DFT results

tetragonal SrZnTe2 (I4/mcm, #140)
functional: r2SCAN
crystal density: 5.77 g cm⁻³
ΔE vs. competing phases: 136 meV per atom
cohesive energy: 3.12 eV atom⁻¹

orthorhombic TiSnSi (Cmcm, #63)
functional: r2SCAN
net magnetic moment μ: 0.00 Bohr magnetons per atom